First-principles data

(100)-oriented Si substrate (2×1, every dimer atom bonded to one H) relative to an amorphous SiO2 substrate (4.1 OH/nm²), initial uptake of tricarbonyl(trimethylenemethane)ruthenium after the inhibitor acetic acid (100 Pa; a full layer wherever it stays), precursor partial pressure 10 Pa | transition-state theory on r2SCAN+rVV10 (no better than guessing on published processes) (remark: this method missed its lab check on sticking probabilities; first steps on ideal surfaces, not a film's selectivity; one patch of a glass that a learned potential made; the reference surface relaxed to a lower form; the slab has a lower form; this approach missed its lab check on selectivity; uptake on H-terminated Si is rough; uptake on SiO2 may be too high) | uptake-rate ratio of hydrogen-passivated silicon to SiO2 at 150 °C (log10 scale): 3.4 | uptake-rate ratio of hydrogen-passivated silicon to SiO2 at 250 °C (log10 scale): 3.2